First-principles data

At the r2SCAN+rVV10 with HSE06 band edges level, interstitial Fe in zinc-blende InSb (space group F-43m) (remark: a lower state may be missing; a charge may not be stable; a further charge may be stable; this method missed its lab check) shows a highest stable charge state of 2 e.